Computed values

gas-phase reaction HfCp2Cl2 + cyclo[NHSiH2NHSiH2] → Hf(NHSiH2NHSiH2(cyclo[CHCHCHCHCH]))CpCl2, second reactant: a molecular model of a silazane ring of two Si; surface modeled: silicon nitride by ωB97X-D3(BJ) (remark: the new group bends back onto the metal, which a surface may not allow; a structure keeps a stray imaginary mode) -> ZPE contribution to the enthalpy of reaction 4.3 kJ mol⁻¹